HISS run on As on Ga's site with added H near the interface of Al2O3 on As-terminated In0.5Ga0.5As(001), in the In0.5Ga0.5As, 5.5 Å away from interface 1 with Al2O3, top (001) face, arsenic termination (remark: one site in one model; one charge is only metastable; the passivant doesn't stay bonded at the defect; the same calculation in HSE06 missed its lab check) finished: transition level above valence band of In0.5Ga0.5As (+1/0) = 0.87 eV